Simulation summary

clean Ru(0001), reaction Hf(NMe2)4 → C8H23HfN4* + H* (by C-H scission; Hf(NMe2)4 = tetrakis(dimethylamido)hafnium) at a full inhibitor layer of methoxytrimethylsilane (bound by SiMe3(OMe) → SiC4H11O* + ½ H2; 2.5 per nm²), less one molecule per cell,, cell footprint 1.57 nm² by r2SCAN+rVV10 (remark: an unconfirmed saddle; the inhibitors move aside, over an unknown barrier) → net Bader charge of the reacting Ru atom at the TS 0.06 e, net Bader charge of the reacting C atom at the TS 0.24 e, net Bader charge of the reacting H atom at the TS -0.01 e